Calculated properties

At the PBEsol on r²SCAN+rVV10 geometries level, an unsupported 5-cation-layer (111) slab cleaved from ferroelectric o-Hf0.5Zr0.5O2 (Pca21) (spontaneous polarization along c, Hf/Zr/Hf/Zr plane sequence, top and bottom surfaces each with 1 NH3 added per 45 Å²) (remark: not checked against measurements) shows an energy of the crystal that it was cut from relative to the bulk monoclinic (P21/c) phase of 55.2 meV per cation.
At the r²SCAN on r²SCAN+rVV10 geometries level, a free-standing (011) film of 4 cation layers cut from polar orthorhombic (Pca21) HfO2 (polar axis c, bare) (remark: not checked against measurements) shows an energy of the crystal that it was cut from relative to the bulk monoclinic (P21/c) phase of 61.7 meV per cation.
At the LDA on r²SCAN+rVV10 geometries level, an unsupported 7-cation-layer (101) slab cleaved from ferroelectric o-ZrO2 (Pca21) (polar axis along c, clean surfaces) (remark: not checked against measurements) shows an energy of the crystal that it was cut from relative to the bulk monoclinic (P21/c) phase of 40.1 meV per cation.